Computed values

Task: estimate the PBEsol result for ZrSiC2 (space group P63mc) (at the lattice parameters of TiSiC2).
Answer: nearest-neighbor distance averaged over all atoms 1.874 Å and average Zr-site bond length (4 nearest neighbors) 2.052 Å

Q: What does RPBE give for tin monosulfide (SnS) (space group P63/mmc)?
A: The theoretical bandgap is 0.00 eV.
When SnS (phase not stated) is measured, the band gap is 1.1 eV (indirect, bulk).

Task: estimate the LDA result for NbTaCuNaO6 (space group R3).
Answer: modulus of rigidity (Hill average) 59.86 GPa, VRH Young's modulus 163.2 GPa, elastic stiffness c11 313.7 GPa, elastic stiffness c12 169.1 GPa and elastic stiffness c13 144.1 GPa

Q: What does PET-OMat-S (machine-learned potential) give for CuAgWTi (space group P4mm)?
A: The wavenumber of the lowest-lying optical phonon at the Brillouin zone centre (negative if imaginary) is 110.3 cm-1.

Task: estimate the PBEsol result for Ga2YN3 (space group Cm) (P = 2.5 GPa).
Answer: first-shell Ga bond distance (max.) 2.067 Å and relative volume change -1.700 %

Task: estimate the PBE result for B2 FeRh (space group Pm-3m).
Answer: average DOS within approximately ±0.2 eV of the Fermi level 1.032 states/eV per atom, mean Fermi speed 2.979 10⁵ m/s, spin polarisation of the electronic states near the Fermi level -80.44 % and max. atomic spin moment ms 3.163 Bohr magnetons
As measured, FeRh (Pm-3m) has an ordered moment of 3.2 μB (CsCl type, for Fe, antiferromagnetic phase, neutron diffraction).

Q: What does PBEsol give for HfCrN2 (space group P-6) (remark: not the ground state; doubtful)?
A: The average volume per atom is 10.4 Å3/atom.

Task: estimate the HSE06 result for GeHf2O6 (space group C222).
Answer: theoretical bandgap 5.96 eV